Computed values

We ran MACE-MPA-0 (machine-learned potential) on YSi<sub>2</sub>TaO<sub>8</sub> (No. 119) and found that its V/N is 11.4 Å^3/atom.
When BaCuAs (No. 187) is calculated with MS-B86bl, the V/N is 25.2 Å^3/atom.